## ZrRuN in Pmn21
MACE-MPA-0 (machine-learned potential) results
softest optical mode frequency at q = 0 (negative if unstable): 85.62 cm^-1